Simulation summary

LiBaSr3Bi3O12 in R-3m, no. 166 by DFT-PBEsol -> energy of formation -1.85 eV per atom
Y2Se3 (yttrium(III) selenide) in C2/c, no. 15 by DFT-PBEsol -> energy of formation -1.89 eV per atom
Ti5Pd2NiSi8 in Pm, no. 6 by DFT-PBEsol -> energy of formation -0.62 eV per atom
Zn4Cd2SnO8 in I4/mmm, no. 139 by DFT-PBEsol -> energy of formation -1.28 eV per atom
Ca3ZnAl3Sn2 in P-62m, no. 189 by DFT (LDA) (remark: doubtful: it includes the strain energy of another functional's geometry) -> energy of formation -0.45 eV per atom
MgHgZnTe3 in Cm by DFT-PBEsol -> energy of formation -0.44 eV per atom
ZnSnO3 (zinc metastannate) in R-3c, no. 167 by MACE-MPA-0 (machine-learned potential) -> energy of formation -1.66 eV per atom
Cs4MgP2 in R-3m by DFT-HSE06 -> energy of formation -0.35 eV per atom
MgPd2 in Pnma by PET-OMAD-S (machine-learned potential) -> energy of formation -0.57 eV per atom
Rb2NbVO2I8 in P-1, no. 2 by DFT (LDA) (remark: doubtful: it includes the strain energy of another functional's geometry) -> energy of formation -1.60 eV per atom
Zr3Ir in Pm-3n, no. 223 by BEEF-vdW -> energy of formation -0.44 eV per atom
Ag2HgSiSe3Te in Cm, no. 8 by mBEEF (remark: doubtful: it includes the strain energy of another functional's geometry) -> energy of formation -0.25 eV per atom